Compound	Space group	Theory	K0 [GPa]
Ta-W-Rh compound Ta4WRh	P4/mmm, no. 123	r²SCAN	240